Simulation summary

## rhombohedral RbNa2CeF6 (space group #146)
r2SCAN+U results
magnetic moment: 0.10 μB/atom

## orthorhombic NaAlCrF6 (space group #74)
r2SCAN+U results
magnetic moment: 0.44 μB/atom

## orthorhombic FrCuInF6 (space group #74)
r²SCAN results
magnetic moment: 0.00 μB/atom

## tetragonal Sr2CoSbO6 (space group #139)
r2SCAN+U results
magnetic moment: 0.00 μB/atom

## monoclinic Rb3CeAc2O6 (space group #12)
r2SCAN+U results
magnetic moment: 0.08 μB/atom

## orthorhombic Mn2O(PO4)2 (space group #62)
r2SCAN+U results
magnetic moment: 0.00 μB/atom

## Rb2PaUTe4 (space group P2/m)
r2SCAN+rVV10 results
magnetic moment: 0.00 μB/atom

## Sc4ZrIn3 (space group I4/mmm)
r²SCAN results
magnetic moment: 0.00 μB/atom

## orthorhombic Ti5CrRu6 (space group #71)
r²SCAN results
magnetic moment: 0.19 μB/atom

## monoclinic VNi2Pd6 (space group #12)
r²SCAN results
magnetic moment: 0.08 μB/atom

## tetragonal VAu3 (space group #129)
r²SCAN results
magnetic moment: 0.00 μB/atom

## monoclinic La4InGe (space group #15)
r²SCAN results
magnetic moment: 0.00 μB/atom